Q: What does DFT (PBEsol) give for randomly placed Ti atoms on Al sites in Al (Fm-3m) (5.8 per 100 lattice sites)?
A: The density of states at the Fermi level is 0.45 states/(eV atom).

Q: What does r²SCAN on PBEsol geometries give for antisite disorder in PtAl (P213) (long-range order parameter 0.00, where 1 is ordered and 0 random) (remark: the lattice partly rebuilt itself on relaxing; a cell changed shape, which a film might not allow; not fully relaxed)?
A: The density of states at the Fermi level is 0.30 states/(eV atom) and the energy per atom relative to the perfect crystal is 0.272 eV per atom.

Task: estimate the RPBE on rescaled r²SCAN geometries result for a free-standing 1.54 nm diameter [001] nanowire of HfSi2 (Cmcm) (42 atoms per repeat, as Hf14Si28) (remark: partly reconstructed from the ideal cut).
Answer: density of states at the Fermi level 0.305 states/(eV atom)

Q: What does LDA on PBEsol geometries give for a random distribution of Ag on the W sublattice of W (No. 229) (12.0 per 100 lattice sites)?
A: The density of states at the Fermi level is 0.55 states/(eV atom).

Q: What does LDA on PBEsol geometries give for a random distribution of Cr on the Ti sublattice of TiSi2 (No. 70) (2.9 per 100 lattice sites, or 9% of the Ti sites)?
A: The density of states at the Fermi level is 0.32 states/(eV atom).

Q: What does DFT (PBEsol) give for a random distribution of Cu on the Co sublattice of CoSi2 (No. 225) (5.8 per 100 lattice sites, or 17% of the Co sites)?
A: The density of states at the Fermi level is 0.24 states/(eV atom).

Q: What does PBEsol on rescaled r²SCAN geometries give for an unsupported 0.2-nm-thick nanosheet with (11-20) faces, made of Cu2Al3 (No. 164) (1 atomic layer)?
A: The density of states at the Fermi level is 0.576 states/(eV atom).

Q: What does PBEsol + non-self-consistent spin-orbit coupling on rescaled r²SCAN geometries give for an unsupported 1.76-nm-thick nanosheet with (0001) faces, made of NbSi2 (No. 180) (8 atomic layers)?
A: The density of states at the Fermi level is 0.614 states/(eV atom).

Q: What does LDA on PBEsol geometries give for a random distribution of Sb on the Al sublattice of CuAl2 (No. 140) (2.9 per 100 lattice sites, or 4% of the Al sites)?
A: The density of states at the Fermi level is 0.32 states/(eV atom).

Task: estimate the RPBE on rescaled r²SCAN geometries result for a free-standing 1.14 nm thick (110) film of Cu (Fm-3m) (9 atomic layers, with 5.5 Cl atoms/nm² adsorbed in an ordered layer on the top face).
Answer: DOS at EF per conductor atom 0.355 states/(eV atom)

Task: estimate the RPBE on rescaled r²SCAN geometries result for an unsupported 1.46-nm-thick nanosheet with (110) faces, made of PtAl2 (No. 225) (7 atomic layers).
Answer: density of states at the Fermi level 0.432 states/(eV atom)

Q: What does RPBE on rescaled r²SCAN geometries give for an isolated [100] wire in vacuum, 1.52 nm in diameter, of OsSi (No. 221) (42 atoms per repeat, as Os21Si21)?
A: The density of states at the Fermi level is 0.501 states/(eV atom).

Task: estimate the DFT (PBEsol) result for a random distribution of Ge on the Mo sublattice of Mo (No. 229) (6.0 per 100 lattice sites).
Answer: density of states at the Fermi level 0.58 states/(eV atom)

Q: What does r²SCAN on PBEsol geometries give for a random distribution of Ta on the Zr sublattice of ZrN (No. 225) (2.9 per 100 lattice sites, or 6% of the Zr sites)?
A: The density of states at the Fermi level is 0.29 states/(eV atom).

Task: estimate the PBEsol + non-self-consistent spin-orbit coupling on rescaled r²SCAN geometries result for a free-standing 0.78 nm diameter [110] nanowire of W2N (I41/amd) (24 atoms per repeat, as W16N8) (remark: partly reconstructed from the ideal cut; functionals differ widely on its moments; its moments gain little, and may vanish with more k-points; run without spin, though it may be magnetic).
Answer: density of states at the Fermi level 0.615 states/(eV atom)

Task: estimate the PBEsol + non-self-consistent spin-orbit coupling on rescaled r²SCAN geometries result for an unsupported 0.39-nm-thick nanosheet with (101) faces, made of Ta2Si (No. 140) (6 atomic layers, both faces Ta-terminated and cut 0.34 Å above the next Si layer).
Answer: density of states at the Fermi level 0.893 states/(eV atom)